DFT results

HSE06@PBE gives Pb₃SeTe₂ (space group P3̄m1, no. 164) (at 2 GPa) a theoretical band gap of 0.9 eV.